First-principles data

With HSEsol, we obtain for orthorhombic SiO2 (Pna21) a calculated widest gap in the density of states around EF of 7.382 eV and a calculated energy separation between the highest filled and lowest empty states of 7.382 eV. Measurements on SiO2 (phase not stated) find a band gap of 9.0 eV (indirect). Calculations on a (0 1 0) slab of orthorhombic Ga3PAsSb (Imm2) (8.1 Å film) with HSE yield an electron affinity χ of 3.75 eV. Calculations on a (11-20) slab of rhombohedral Zn5SSe2Te2 (R3m) (6.2 Å film) with LDA (remark: doubtful: it includes the strain energy of another functional's geometry) yield a surface energy σ of 0.44 J m-2. With r²SCAN, we obtain for a neutral H interstitial defect in wurtzite BN (36-atom cell) a net spin magnetic moment per cell of 1 μB and a highest spin magnetic moment among all atomic sites of 0.368 μB.